Calculated properties

K2TlYO4 (space group P2/m) by r2SCAN → electron m* at 3° relative to the a axis 0.31 m_e, electron m* (∥ b) 0.34 m_e, electron effective mass at 3° from c* 0.54 m_e
YAg3P2S8 (space group C2/c) by r2SCAN → me*[001] 0.72 m_e, electron m* (∥ b) 0.79 m_e, conduction-band effective mass along the bc-plane normal 1.9 m_e
PbTi3O7 (space group P2_1/m) by r2SCAN → electron m* (∥ b) 1.3 m_e, electron effective mass along a 5.5 m_e
Zr2TiO6 (space group P4_2/mnm) by r2SCAN → effective mass of conduction electrons within the a–b plane 4.4 m_e, me*[001] 1.9 m_e
CsLi2P (space group Pmmn) by r²SCAN+rVV10 → electron m* (∥ b) 0.31 m_e, me*[001] 0.33 m_e, electron effective mass along a 0.43 m_e
C14H10N2O (space group P-1) by r²SCAN+rVV10 → conduction-band effective mass at 16° to the b direction 2.7 m_e, electron effective mass m* along a direction tilted 8° from the reciprocal axis a* 7.3 m_e, electron effective mass at 16° from c* 8.6 m_e
K2TeOF4 (space group Cmcm) by r2SCAN → electron effective mass along a 1.5 m_e, electron m* (∥ b) 1.7 m_e, me*[001] 3.0 m_e
C5H2F2N2O3 (space group P2_1/c) by r²SCAN+rVV10 → electron m* at 6° relative to the a axis 2.2 m_e, electron m* (∥ b) 3.1 m_e, electron effective mass at 6° from c* 14 m_e
HgCdSe2 (space group Cm) by r²SCAN+rVV10 → electron m* at 17° relative to the a axis 0.033 m_e, me* perpendicular to that axis 0.032 m_e
Ag2BAsS4 (space group Pmn2_1) by r2SCAN → me*[001] 0.35 m_e, electron effective mass along a 0.64 m_e, electron m* (∥ b) 11 m_e
HgMnPoO6 (space group P312) by r2SCAN → effective mass of conduction electrons within the a–b plane 0.33 m_e, me*[001] 0.39 m_e
CaTi11O20 (space group P-1) by r²SCAN+U → conduction-band effective mass at 10° to the b direction 4.9 m_e, electron effective mass at 11° from c* 14 m_e
Tl3CeBi3S8 (space group R-3m) by r²SCAN+rVV10 → effective mass of conduction electrons within the a–b plane 20 m_e, me*[001] 31 m_e
Ni-lizardite (nickel silicate hydroxide) by r²SCAN+U+rVV10 → effective mass of conduction electrons within the a–b plane 0.46 m_e, me*[001] 0.51 m_e
α-NaCuPO4 by r2SCAN → me*[001] 18 m_e, electron effective mass along a 24 m_e
InNb4Te4Se4 (space group R3m) by r²SCAN+rVV10 → effective mass of conduction electrons within the a–b plane 6.0 m_e, me*[001] 5.0 m_e
NaAc(SO4)2 (space group P-1) by r2SCAN → electron effective mass along a direction 17° from [111] 0.47 m_e, electron effective mass along a direction 17° from [10−1] 0.49 m_e, electron effective mass along a direction 20° from [1−10] 0.50 m_e
Li5RhO4 (space group P2/m) by r2SCAN → electron m* (∥ b) 3.2 m_e, electron effective mass along a direction 8° from [101] 4.2 m_e, electron effective mass along a direction 4° from [10−1] 6.1 m_e
GaAsO3 (space group Cm) by r2SCAN → electron effective mass at 20° from c* 0.36 m_e, electron m* (∥ b) 0.38 m_e, electron m* at 20° relative to the a axis 0.41 m_e
AcTeF (space group P-6m2) by r²SCAN+rVV10 → effective mass of conduction electrons within the a–b plane 0.35 m_e, me*[001] 0.26 m_e
Tl2SiS3 (space group P-1) by r²SCAN+rVV10 → electron effective mass along a direction 19° from [10−1] 0.31 m_e, electron effective mass along a direction 13° from [1−11] 0.62 m_e, conduction-band effective mass at 5° to the b direction 2.1 m_e
Y3Ti4O12 (space group Pnma) by r²SCAN+U → electron m* (∥ b) 2.3 m_e, me*[001] 8.4 m_e, electron effective mass along a 8.8 m_e
Cs6HBr5 (space group C2/m) by r²SCAN+rVV10 → electron effective mass at 12° from c* 0.69 m_e, electron m* (∥ b) 0.71 m_e, electron m* at 12° relative to the a axis 0.72 m_e
Mg3SeS2 (space group Cc) by r2SCAN → effective mass mn* for electrons 30° away from the c axis 0.26 m_e, electron m* (∥ b) 0.26 m_e, electron effective mass m* along a direction tilted 30° from the reciprocal axis a* 0.26 m_e
Sr2PdTeO6 (space group C2/m) by r2SCAN → electron m* (∥ b) 1.3 m_e, me*[001] 3.3 m_e
Rb2TlUCl8 (space group P2/m) by r²SCAN+U → electron effective mass along a direction 2° from [101] 15 m_e, electron m* (∥ b) 50 m_e
K2Fe2SeS3 (space group P1) by r²SCAN+rVV10 → electron m* at 4° relative to the a axis 2.2 m_e, electron effective mass along a direction 20° from [011] 8.4 m_e, electron effective mass along a direction 6° from [01−1] 14 m_e
C9H3F5O2 (space group P-1) by r²SCAN+rVV10 → electron m* at 3° relative to the a axis 2.7 m_e, electron effective mass along a direction 16° from [01−1] 26 m_e
zinc sulphide (ZnS) (space group P3m1) by r2SCAN → effective mass of conduction electrons within the a–b plane 0.21 m_e, me*[001] 0.25 m_e; vs observed: ZnS (wurtzite, P63mc): electron mass 0.27 m_e (in the basal plane), electron mass 0.28 m_e (along c)
AlHBr4 (space group C2/c) by r²SCAN+rVV10 → electron effective mass along a direction 3° from [101] 0.71 m_e, conduction-band effective mass along the [10−1] axis 3.2 m_e, electron m* (∥ b) 32 m_e
C4H4Ag2O4S (space group P2_1/c) by r²SCAN+rVV10 → electron effective mass at 19° from c* 1.2 m_e, electron m* at 19° relative to the a axis 2.3 m_e, electron m* (∥ b) 20 m_e
CdSnO3 (space group Pnma) by r2SCAN → electron m* (∥ b) 0.19 m_e, electron effective mass along a 0.20 m_e, me*[001] 0.20 m_e